Calculated properties

ordered MoS₀.₂₅Te₁.₇₅ (Pm, monoclinic); LDA; harmonic average of the effective mass of holes over crystal directions: 2.050 m₀
ordered Mo₀.₇₅W₀.₂₅S₂ (Imm2, orthorhombic), ε_[001] = +1.5%, uniaxial; PBE+D3(BJ); harmonic average of the effective mass of holes over crystal directions: 0.671 m₀; E_strained − E_unstrained: 2.506 meV per atom; uniaxial normal stress (compression negative): 3.210 GPa
Mg2CdZnO4 (R-3m); mBJ; harmonic average of the effective mass of holes over crystal directions: 1.587 m₀
RbAlPBr (Cc), +1% biaxial strain in the (100) plane; r²SCAN (remark: doubtful); harmonic average of the effective mass of holes over crystal directions: 2.290 m₀
ordered Ba₀.₅Ca₀.₅SnO₃ (P4/mmm, tetragonal), lattice parameters set to BaPbSn₂O₆ values; PBEsol (remark: doubtful); harmonic average of the effective mass of holes over crystal directions: 1.715 m₀
SiO2 (P6222); AM05 (remark: doubtful); harmonic average of the effective mass of holes over crystal directions: 2.956 m₀
ordered Ge₀.₅Si₀.₅O₂ (Ima2, orthorhombic), 3 GPa; r²SCAN (remark: doubtful); harmonic average of the effective mass of holes over crystal directions: 2.005 m₀
CaPbHfTiO₆ (Pm, monoclinic), 3 GPa; PBEsol (remark: doubtful: the cells may differ in a second way, such as a distortion that only some of them made, so their differences needn't come from the stated change); harmonic average of the effective mass of holes over crystal directions: 0.965 m₀
GeSiN₂O (Cm, monoclinic), -0.75% (100) biaxial strain; r²SCAN; harmonic average of the effective mass of holes over crystal directions: 1.805 m₀; E_strained − E_unstrained: 1.612 meV per atom; mean in-plane stress (negative in compression): -2.376 GPa
In2GaAl2Sb5 (Cm); PBEsol; harmonic average of the effective mass of holes over crystal directions: 0.062 m₀
NaSbBr₄, sheet, lattice parameters set to AgSbBr₄ values; LDA (remark: doubtful); harmonic average of the effective mass of holes over crystal directions: 1.941 m₀
InGaSe2, sheet, +1.5% biaxial strain in its plane; PBEsol; harmonic average of the effective mass of holes over crystal directions: 2.595 m₀
hexagonal Na3Sb (P63/mmc), +1.5% biaxial strain in the (0001) plane, other dimensions held; r²SCAN; harmonic average of the effective mass of holes over crystal directions: 0.335 m₀; E_strained − E_unstrained: 2.408 meV per atom; mean in-plane stress (negative in compression): 0.849 GPa
AlBiFe₂O₆ (R3, rhombohedral); PBEsol; harmonic average of the effective mass of holes over crystal directions: 1.532 m₀; highest spin magnetic moment among all atomic sites: 3.642 μ_B
Li₂SrSiO₄ (P3₁21, trigonal); PBEsol; harmonic average of the effective mass of holes over crystal directions: 3.279 m₀
B1 BaSe, 1 GPa; vdW-DF2; harmonic average of the effective mass of holes over crystal directions: 0.496 m₀
Al₂ZrO₅ (Cmcm, orthorhombic), (001) in-plane biaxial strain of +3%, no out-of-plane cell relaxation; r²SCAN; harmonic average of the effective mass of holes over crystal directions: 1.114 m₀; E_strained − E_unstrained: 26.15 meV per atom; mean in-plane stress (negative in compression): 11.74 GPa
Ga₂AlN₃ (C2/c, monoclinic); LDA; harmonic average of the effective mass of holes over crystal directions: 0.621 m₀
layered LiNbO₂, +1% (112̄0) biaxial strain; PBEsol; harmonic average of the effective mass of holes over crystal directions: 0.649 m₀; E_strained − E_unstrained: 1.768 meV per atom; mean in-plane stress (negative in compression): 3.477 GPa
delafossite-type CuTaN₂, -0.8% (101̄0) biaxial strain; RPBE+U; harmonic average of the effective mass of holes over crystal directions: 0.322 m₀
InGa3Se4 (P3m1); LDA; harmonic average of the effective mass of holes over crystal directions: 0.167 m₀
cubic AlF₃, +2% (001) biaxial strain; r2SCAN+D3(BJ) (remark: doubtful); harmonic average of the effective mass of holes over crystal directions: 2.383 m₀
ordered In₀.₂₅Sc₀.₅Al₀.₂₅N (P4̄m2, tetragonal), (001) in-plane biaxial strain of +1.5%, no out-of-plane cell relaxation; PBEsol (remark: doubtful); harmonic average of the effective mass of holes over crystal directions: 8.036 m₀
K₂GeAs₂ (Ibam, orthorhombic), (001) in-plane biaxial strain of +3%, no out-of-plane cell relaxation; PBEsol; harmonic average of the effective mass of holes over crystal directions: 0.997 m₀; E_strained − E_unstrained: 6.882 meV per atom; mean in-plane stress (negative in compression): 1.279 GPa